{"compound": "amorphous oxide with a metal composition of In:Ga:Zn = 1:1:4", "system": "O atom (bonded to 2 In and 2 Zn; 3.41 Å from the defect) (the lower in coupling of 2 such) at an O vacancy (charge +2; the missing O was bonded to 1 In, 1 Ga and 2 Zn; nearest metals Zn at 2.6 Å, In at 2.6 Å, Ga at 2.7 Å, Zn at 2.8 Å and Ga at 3.2 Å)", "method": "DFT-r2SCAN", "remark": "such values missed their lab check; a learned potential made the glass", "¹⁷O quadrupolar coupling constant C_Q [MHz]": -3.01, "electric field gradient asymmetry parameter": 0.64}
{"compound": "hydroxylated monoclinic HfO2(001), with 7.6 bridging OH per nm²", "system": "Cl atom (bonded to Hf of the surface; accepting an H bond from O) of reacted HCl (split into Cl (on Hf) and H (on O)), coverage 0.95 per nm²", "method": "PBEsol ΔSCF on r²SCAN+rVV10 geometries", "remark": "its lab check passed, but had no case like this; other products may be lower", "Cl 2p3/2 binding energy (referenced to the vacuum level of the adsorbate-free surface, calibrated to one measured line) [eV]": 203.20}
{"compound": "amorphous Ga-Zn mixed oxide with a molar Ga-to-Zn ratio of 1:1", "system": "O atom (bonded to 3 Ga and 1 Zn at 1.88 to 2.18 Å), defect-free, quenched sample 6", "method": "DFT-r2SCAN", "remark": "such values missed their lab check; a learned potential made the glass", "¹⁷O quadrupolar coupling constant C_Q [MHz]": 3.65, "electric field gradient asymmetry parameter": 0.65}
{"compound": "amorphous In-Ga mixed oxide with a molar In-to-Ga ratio of 1:5", "system": "Ga atom (with a share of the trapped electrons; neighbours O at 1.84, 1.91 and 1.97 Å; nearest metal Ga at 2.43 Å; 1.39 Å from the defect) at an O vacancy with one H 2.9 Å away (charge -1; as H on metal; the missing O was bonded to 4 Ga; the metals nearest to the vacant site are Ga at 1.4 Å, Ga at 1.5 Å, Ga at 2.4 Å, Ga at 3.5 Å and Ga at 3.8 Å)", "method": "DFT-r2SCAN", "remark": "a learned potential made the glass; metals trap two of the electrons, and in HSE06 such forms are almost never as stable as charge +1", "change in atomic-sphere s occupancy Δns (same atom, with the defect minus without)": 0.08}
{"compound": "HfAl2O5 in non-crystalline form", "system": "reaction Al-O + H2 → Al-H + H-O of one molecule with one Al-O bond, at one 1.73 Å bond picked for a low product, with the attacked Al bonded to 4 O, and the leaving O to 3 Al at angles of 116° and 125° to the bond", "method": "PBE0-D3(BJ) on r²SCAN+rVV10 geometries", "remark": "a learned potential made the glass", "calculated zone-center band gap of the bare supercell before adding the molecule [eV]": 6.58, "calculated zone-center band gap of the supercell with the intact molecule next to the reaction site [eV]": 6.66}
{"compound": "V(N(CH3)2)4 + CH3OH → V(N(CH3)2)3(CH3O) + HN(CH3)2 (gas phase)", "method": "ωB97M-V//ωB97X-D3(BJ)", "remark": "this method missed its lab check on transition metals' reaction enthalpies", "heat of reaction ΔH at 298 K [kJ mol⁻¹]": -39.1, "Gibbs free energy change for the reaction at 100 °C and 1 bar [kJ mol⁻¹]": -49.9, "Gibbs free energy change for the reaction at 200 °C and 1 bar [kJ mol⁻¹]": -52.4, "Gibbs free energy change for the reaction at 300 °C and 1 bar [kJ mol⁻¹]": -54.9, "Gibbs free energy change for the reaction at 400 °C and 1 bar [kJ mol⁻¹]": -57.2}
{"compound": "the reaction SiH3OC(CF3)(CHC(CF3)(O))* → hfac* + SiH3* on Ir(111)", "system": "hfac: hexafluoroacetylacetonate", "method": "RPBE//rev-vdW-DF2", "remark": "the path may rise further; it probably has a faster way to split; only an estimate, as no saddle converged; further bonds break past the saddle", "transition-state level on the energy profile, with the gas-phase reactant as zero [eV]": 0.54}
{"compound": "NbAl3", "space_group": "I4/mmm", "system": "N trapped at a vacancy of Al, the lowest of the inequivalent Al sites, N next to 3 Al and 2 Nb, including the vacancy's formation, N taken from N2 gas, removed Al referred to the pure element", "method": "DFT-r2SCAN", "remark": "not checked against measurements", "energy of solution ΔE_sol (ZPE not included) [eV]": 1.78, "ZPE-corrected solution energy [eV]": 1.80}
{"compound": "reaction SiH3Cl* → SiH2Cl* + H* on Si-terminated tetragonal WSi2(112) precovered with 4.8 CH3 per nm²", "system": "1.24 nm² cell", "method": "rev-vdW-DF2", "remark": "not checked against measurements; the surface itself rearranges; the layer rearranges into a higher form than its reference, and a lower one may exist", "reaction energy at infinite separation of the adsorbed species [eV]": -0.24}
{"compound": "monoclinic ZrO2", "space_group": "P21/c", "system": "F on O's site next to Hf on Zr's site, charge 0, spin 1/2, on the O site with 3 Zr at a mean 2.09 Å, about C1 symmetry, nucleus: O with 4 Zr at 2.14 to 2.28 Å, 2.21 Å from the atom with the most spin", "method": "DFT-HSE06", "smallest-magnitude principal value of the ¹⁷O hyperfine tensor [MHz]": 6.24, "intermediate-magnitude principal value of the ¹⁷O hyperfine tensor [MHz]": 8.72, "¹⁷O A-tensor eigenvalue of largest magnitude [MHz]": -10.8, "core-polarization contribution to the ¹⁷O isotropic hyperfine coupling constant [MHz]": 2.82}
{"compound": "rutile germanium oxide", "space_group": "P42/mnm, tetragonal", "system": "Mo interstitial", "method": "DD-RSH-CAM", "remark": "this charge state isn't settled", "nearest-neighbor Mo-O distance (charge state +6) [Å]": 1.75, "nearest-neighbor Mo-O distance (charge state +5) [Å]": 1.73, "nearest-neighbor Mo-O distance (charge state +4) [Å]": 1.82, "nearest-neighbor Mo-O distance (charge state +2) [Å]": 1.93}
{"compound": "one Ni interstitial in porous carbon-doped oxide (SiCOH) with a methyl-to-Si ratio of 2/3", "system": "charge 0, mean over cells' lowest sites", "method": "DFT-r2SCAN", "remark": "not checked against measurements; the glass is a bond-switching model", "solution energy relative to bulk Ni [eV]": 2.94, "solution energy relative to a free nickel atom [eV]": -1.65}
{"compound": "Ta2C", "space_group": "P-3m1", "system": "Re migration by the vacancy mechanism, on Ta's site, paired with a vacancy of Ta", "method": "optB86b-vdW on r²SCAN geometries", "remark": "not checked against measurements; a structure wasn't relaxed in its final electronic state; activation energies built on it missed their lab check", "in-plane migration barrier, (001) plane [eV]": 3.82, "upper bound on the migration barrier for three-dimensional diffusion [eV]": 3.99, "energy of the highest solute–vacancy exchange transition state above the lowest-energy solute–vacancy pair [eV]": 3.82}
{"compound": "ZB gallium(III) arsenide", "system": "Cr atom occupying a Ga lattice site, neutral, 3 unpaired electrons, 1e20 defects/cm³", "method": "PBEsol (partly with r²SCAN force constants) + T-matrix and Boltzmann transport", "remark": "the same calculation in r2SCAN missed its lab check; leaves out scattering by the defect's spin or reorientation; rough, as its electronic state depends on the k-points", "defect contribution to the mean phonon scattering rate at 0.5 THz [ns⁻¹]": 3.0, "defect contribution to the mean phonon scattering rate at 1 THz [ns⁻¹]": 420, "defect contribution to the mean phonon scattering rate at 1.5 THz [ns⁻¹]": 58, "defect contribution to the mean phonon scattering rate at 2 THz [ns⁻¹]": 45, "defect contribution to the mean phonon scattering rate at 3 THz [ns⁻¹]": 42, "defect contribution to the mean phonon scattering rate at 4 THz [ns⁻¹]": 8.1}
{"compound": "the reaction CNH* → NH* + C* on Al/Co-terminated CoAl(110)", "method": "harmonic transition-state theory on RPBE//rev-vdW-DF2", "log10 of the reverse rate coefficient in s⁻¹ per surface site at 300 °C, for unit coverages of the reacting species": 0.2}
{"compound": "Cd adatom on free-standing single-layer hexagonal BN with a four-atom vacancy (one N plus its three nearest neighbours) and 6 O-substituted rim atoms", "method": "r²SCAN+rVV10", "remark": "not checked against measurements", "trans-sheet penetration energy barrier measured from the as-landed position [eV]": 1.76}
{"compound": "amorphous oxide with a metal composition of In:Ga:Zn = 2:1:1", "system": "O atom (bonded to 1 In, 1 Ga and 1 Zn; to 1 In, 1 Ga and 2 Zn without the defect; 2.63 Å from the defect) at an O vacancy (charge +2; the missing O was bonded to 3 In and 1 Zn; nearest metals In at 2.2 Å, In at 2.4 Å, In at 2.4 Å, Zn at 2.9 Å and Ga at 3.5 Å)", "method": "HSE06 on r²SCAN geometries", "remark": "such values missed their lab check; a learned potential made the glass; includes a lasting rearrangement of the glass", "¹⁷O quadrupolar coupling constant C_Q [MHz]": 5.37}
{"compound": "HfO2/SiO2 (IL)/Si(001)", "system": "Si atom (bonded to 4 Si at 2.34 to 2.38 Å; 2.7 Å from the defect's centre; 1.8 Å into the Si from the Si/SiO2 interface at the channel's upper face) at interstitial H (charge -1; 0.9 Å into the Si from the Si/SiO2 interface at the channel's upper face) in a stack", "method": "PBEsol ΔSCF on HSE06 geometries", "remark": "atoms' shifts narrowly missed their lab check; one small model of the interface; the frozen core made Si's shifts 12% too large in test molecules", "Si 2p chemical shift relative to the same atom in the absence of the defect [eV]": -0.68, "Si 2p chemical shift due to initial-state effects, relative to the same atom in the defect-free system [eV]": -0.67, "final-state component of the Si 2p CLS vs. the same atom in the defect-free cell [eV]": -0.01}
{"compound": "elementary step *Cp → *cyclo[CCHCHCHCH] + *H on the Al/Ru termination of RuAl(110)", "method": "rev-vdW-DF2", "C-H separation at the saddle point for the dissociating bond [Å]": 1.59, "imaginary frequency of the transition state (magnitude, rigid slab) [cm-1]": 828, "net Bader charge on the adsorbate in the activated complex [e]": -0.49, "zero-point energy correction to the forward activation energy [eV]": -0.13}
{"compound": "Co substituting for Al at the NiAl(110)/Si-terminated 3C-SiC(111) coincidence interface", "system": "one solute atom per 1.16 nm², matched at 10:14 surface cells, rotated by 10.9°, SiC strained by 1.4% and -0.6%", "method": "DFT-PBEsol", "remark": "the same calculation in r2SCAN missed its lab check; an idealized interface, with no sites tried inside the SiC; includes a transfer of charge that parted faces wouldn't have", "Rice-Wang change in work of separation per solute atom, solute on the SiC fracture surface (negative if embrittling) [eV]": 1.60}
{"compound": "H-passivated diamond(111), one H on each top C atom", "system": "etch step (*C)3CH + HCl(g) → (*C)2CHCl + *CH (HCl breaking the C-C back bond), 0.88 nm² cell", "method": "rev-vdW-DF2//r²SCAN+rVV10", "remark": "not checked against measurements", "adsorption energy E_ads before reaction (negative = exothermic) [eV]": -0.13}
{"compound": "(101)-oriented alpha-cristobalite SiO2 with a silanol number of 4.9 OH/nm2 (all single silanols)", "system": "reaction Ge-O-H* + InMe3 → Ge-O-InMe2* + CH4 (next cycle's ligand exchange; following O-H* + GeCl4 → O-GeCl3* + HCl and then O-GeCl3* + H2O → O-GeCl2(OH)* + HCl and then O-GeCl2(OH)* + H2O → O-GeCl(OH)2* + HCl and then O-GeCl(OH)2* + H2O → O-Ge(OH)3* + HCl; the grafted Ge is bonded to one O of the surface), 1.63 nm² cell", "method": "transition-state theory on RPBE//r²SCAN+rVV10", "remark": "r2SCAN+rVV10 missed its lab check on barriers", "base-10 logarithm of the forward reaction rate (s⁻¹ per vacant site) for the gaseous reactant at 1 Torr and 100 °C": -8.3, "base-10 logarithm of the forward reaction rate (s⁻¹ per vacant site) for the gaseous reactant at 1 Torr and 200 °C": -6.4, "base-10 logarithm of the forward reaction rate (s⁻¹ per vacant site) for the gaseous reactant at 1 Torr and 300 °C": -5.2, "base-10 logarithm of the forward reaction rate (s⁻¹ per vacant site) for the gaseous reactant at 1 Torr and 400 °C": -4.3}
{"compound": "zirconium trialuminide", "space_group": "I4/mmm, tetragonal", "system": "unsupported Ø 0.47 nm nanowire with [100] axial orientation, made, D023 structure, 4 atoms per repeat, as Al3Zr", "method": "DFT-r2SCAN", "remark": "magnetic here, unlike the bulk, perhaps spuriously; functionals differ widely on its moments", "maximum magnetic moment per atomic site [Bohr magnetons]": 0.59, "minimum local magnetic moment (negative if antiparallel to the largest) [Bohr magnetons]": -0.06, "sum of local magnetic moments per 4-atom cell [Bohr magnetons]": 0.62}
{"compound": "amorphous Ga-Zn mixed oxide with a molar Ga-to-Zn ratio of 1:5", "system": "O atom (neighbours Ga at 1.82 Å (which has 4 O), Zn at 1.93 Å (4 O), Zn at 1.96 Å (3 O); 2.5 Å from the defect) at an O vacancy (charge 0; the missing O was bonded to 1 Ga and 3 Zn; nearest metals Zn at 1.5 Å, Zn at 1.6 Å, Zn at 1.6 Å, Ga at 2.6 Å and Zn at 3.2 Å), 1 eV broadening, energy scale calibrated to ZnO's measured peak", "method": "r²SCAN with a full core hole", "remark": "not checked against measurements; a learned potential made the glass", "O K-edge absorption cross section at the 1st of 4 peaks [Mb]": 0.78, "O K-edge absorption cross section at the 2nd of 4 peaks [Mb]": 0.84, "O K-edge absorption cross section at the 3rd of 4 peaks [Mb]": 0.48, "maximum cross-section of the 4th of 4 peaks in the O K-edge absorption spectrum [Mb]": 0.42}